- monoclinic HfO2 [P21/c], Ca on Hf's site next to interstitial Li: hybrid DFT (HSE06) binding energy (Fermi level in the middle of the gap, positive means attraction) 0.77 eV